Computed values

According to r²SCAN, the (001) surface plane of monoclinic Cs₂F₇Pa [#15] (terminated by F over F and Cs) has a surface formation energy of 0.20 J/m2.

According to r²SCAN, the (100) surface plane of cubic AlNi₂Zr [#225] (terminated by half a plane of Ni over ZrAl) has a surface formation energy of 2.33 J/m2.